First-principles data

Crystal  Space group  Case  Theory  Remark  Result
a-InGaZnO (In:Ga:Zn = 1:2:1)  -  O atom (neighbours Ga at 1.88 Å (which has 4 O), Zn at 1.98 Å (4 O), Zn at 2.04 Å (4 O), In at 2.48 Å (6 O)), melt-quench model no. 6, without defects, 1 eV smearing, energy calibration from the experimental ZnO peak position  LAK with a full core hole on r2SCAN geometries  not checked against measurements; a learned potential made the glass  cross section at the 1st of 2 maxima in the O K-edge NEXAFS spectrum 1.42 Mb; peak absorption cross section at the oxygen K edge (2nd peak out of 2) 0.60 Mb
fully strained Al0.25Ga0.75N on (0001) GaN  -  Al atom (bonded to 3 N at 1.87 to 1.90 Å; 1.9 Å from the defect's centre; 6.2 Å into the Al0.25Ga0.75N from the interface at the N face (000-1) of GaN) at an N vacancy (charge 0; spin moment 1 μB; 6.1 Å into the Al0.25Ga0.75N from the interface at the Ga face (0001) of GaN) in a stack  PBEsol ΔSCF on HSE06 geometries  atoms' shifts narrowly missed their lab check; one small model of the interface; the alloy is an ordered stand-in; the mean of any spin-split line; includes a move of the unpaired electrons, which photoemission may not show; the frozen core made Al's shifts 12% off in test molecules  Al 2p BE shift (reference: mean line position inside defect-free Al0.25Ga0.75N) 0.03 eV
amorphous Ga-Zn oxide (Ga:Zn = 1:5)  -  Ga atom (with a share of the trapped electrons; neighbours O at 1.83, 1.85 and 1.99 Å; nearest metal Ga at 2.42 Å; 1.27 Å from the defect) at an O vacancy (charge 0; the missing O was bonded to 2 Ga and 1 Zn; nearest metals Ga at 1.3 Å, Ga at 1.5 Å, Zn at 2.6 Å, Zn at 3.1 Å and Zn at 3.1 Å)  DFT (r2SCAN)  not checked against measurements; a learned potential made the glass; with the core hole its sign may differ  Ga 1s BE shift (initial state only) vs. mean Ga BE of the defect-free film -0.12 eV; initial-state contribution to the Ga 1s binding energy shift, referenced to the same atom with no defect present -0.07 eV
tetragonal TiAlN2  I41/amd, #141  vacancy-assisted indium migration, atomically ordered alloy, impurity substituting for nitrogen and paired with a vacant nitrogen site  PBEsol on r2SCAN geometries  the same calculation in r2SCAN missed its lab check; an upper bound  activation energy for diffusion with a frozen-in vacancy concentration 2.06 eV
reaction Ni(iPr-dad)2* → Ni(iPr-dad)* + iPr-dad* on Ni/Si-terminated NiSi(111) precovered with 3.9 Cl per nm²  -  1.54 nm² cell, iPr-dad: 1,4-diisopropyl-1,4-diazabutadiene  optB88-vdW//rev-vdW-DF2  the same calculation in rev-vdW-DF2 missed its lab check on clean surfaces' barriers; the search may have missed a lower arrangement of the layer; the clean surface's value is doubtful; it binds differently on the clean surface  E_TS(covered) − E_TS(clean), both relative to the gas phase 1.63 eV
GaAs  -  W_i defect, charge +2, spin 1, about C3v symmetry, nucleus: Ga with 4 As at 2.44 to 2.48 Å, 4.72 Å from the atom with the most spin, mean of 6 alike  PBEsol on HSE06 geometries  -  spin density integrated over the atom's Voronoi cell 0.006 electrons
monoclinic ZrO2  P21/c  La on Zr's site next to Ti on Zr's site, charge 0, spin 1/2, about C1 symmetry, nucleus: La with 7 O at 2.24 to 2.50 Å, part of the defect, 4.49 Å from the atom with the most spin  r2SCAN on HSE06 geometries  a lower, rearranged state exists  spin density integrated over the atom's Voronoi cell 0.010 electrons
alpha-As2Se3  -  Au_As defect, occupying 4e with 3 Se neighbours at an average 2.43 Å  r2SCAN+rVV10  -  Au–Se nearest-neighbour bond length for charge +2 2.43 angstrom; distance of the Au atom from the lattice site, charge +2 1.65 angstrom; Au–Se nearest-neighbour bond length for charge +1 2.47 angstrom; distance of the Au atom from the lattice site, charge +1 0.41 angstrom; Au–Se nearest-neighbour bond length for charge 0 2.41 angstrom; distance of the Au atom from the lattice site, charge 0 0.96 angstrom
amorphous indium gallium oxide with an atomic In:Ga ratio of 1:1  -  O atom (bonded to 2 In and 1 Ga; 3.45 Å from the defect) at an O vacancy holding one H (charge -1; as H on metal; the missing O was bonded to 1 In and 2 Ga; nearest metals Ga at 2.0 Å, Ga at 2.2 Å, In at 2.3 Å, In at 2.8 Å and In at 3.5 Å)  LAK on r2SCAN geometries  such values missed their lab check; a learned potential made the glass; metals trap two of the electrons, and in HSE06 such forms are almost never as stable as charge +1; includes a lasting rearrangement of the glass  ¹⁷O NMR quadrupolar coupling parameter C_Q -4.07 MHz
α-quartz SiO2(0001) with 9.7 geminal silanols per nm²  -  one impact of a neutral 25 eV Ar atom, normal incidence, impact parameter 1.53 Å to a topmost O and 1.77 Å to H at 0.1 Å below the top, T = 0 K  r2SCAN molecular dynamics  the total energy wasn't well conserved; one trajectory, not a mean  final KE of the retained atoms (t = 345 fs) 5.81 eV; potential energy change at the end of the simulation (345 fs) 7.92 eV; time-integrated power lost through damping to the surrounding solid at the end of the 345 fs trajectory 9.72 eV
zinc-blende SiGe  F-43m  Sn on Ge's site next to interstitial H, an ordered alloy, charge 0, spin 1/2, about C3v symmetry, nucleus: Ge with 4 Si at 2.39 to 2.41 Å and 1 H at 2.74 Å, 3.88 Å from the atom with the most spin, mean of 3 alike  PBEsol on HSE06 geometries  this charge is never the stable one; sensitive to the k-mesh  spin density integrated over the atom's Voronoi cell 0.019 electrons
clean Ge(100)-p(2×2) surface with asymmetric dimers  -  F atom (in F4W; bonded to W; F-W 1.93 Å; one of 2 alike) of the adsorbed product of the step WF5* → WF4* + F* (earlier: WF6 dissociates at its bond to F), surface coverage 0.78 nm⁻²  r2SCAN ΔSCF on r2SCAN+rVV10 geometries  not checked against measurements; the product may have lower forms; less sure, as electrons probably drifted into a level that the hole pulls down  F 1s BE shift (reference: F attached to W in WF6 vapor) -4.76 eV; final-state relaxation contribution to the F 1s chemical shift from fluorine bonded to tungsten in the free WF6 molecule -2.56 eV
wurtzite CdSe (P63mc) with Al on 6.25% of the Cd sites (1.1×10²¹ cm⁻³)  -  periodic array of neutral dopants, at the undoped r2SCAN+rVV10 lattice, no spin-orbit coupling  HSE06 on r2SCAN geometries  this method missed its lab check  increase in the optical gap ΔE_g,opt (undoped host, rigid bands, equal electron density) 1.606 eV; optical effective mass of the undoped host in the rigid-band approximation at the same electron concentration 0.443 m0; bare plasma frequency ω_p of the pristine host under rigid-band n-type doping to the same carrier density 1.85 eV
alpha-Al2O3  R-3c, #167  Zn_Al–Ga_Al, charge +1, spin 1, about C1 symmetry, nucleus: O with 3 Al at 1.87 to 1.96 Å and 1 Zn at 1.92 Å, 2.76 Å from the atom with the most spin  hybrid DFT (HSE06)  HSE06, which gave the structure, may spread the hole too far  principal component of A(¹⁷O) with the smallest absolute value 2.26 MHz; ¹⁷O A-tensor eigenvalue of intermediate magnitude 3.24 MHz; ¹⁷O principal hyperfine coupling constant (largest in magnitude) -39.5 MHz; core contribution to the ¹⁷O Fermi contact term 12.0 MHz
t-Hf0.5Zr0.5O2 (001) slab in vacuum (P42/nmc, 6 cation layers)  -  1 NH-for-O substitution(s) per 26 Å² surface cell on each side, layer-by-layer Hf/Zr ordering, indices of the 3.6 × 3.6 × 5.2 Å bulk cell  PBEsol on r2SCAN+rVV10 geometries  not checked against measurements; it may have no barrier to the lower form; only metastable  γ_surf (mean of both faces, relative to the crystal and free NH3 and H2O at 0 K) 2.0 J/m^2; ΔE vs. bulk m-phase (P21/c) and free NH3 and H2O at 0 K 641.6 meV per cation
threefold-coordinated C atom with one dangling bond and three Si neighbours, near the interface between SiO2 and the polar (0001) and (000-1) faces of 4H-SiC (model no. 2)  -  0.8 Å into the 4H-SiC from interface 2, the C face, (000-1), of 4H-SiC against SiO2, total charge 0, reaction: C• + H2 → C-H + H  RPBE  one path at one site in one model; the start is hardly a minimum; no saddle lies above both ends; the same calculation in HSE06 missed its lab check  activation energy of the forward reaction 0.00 eV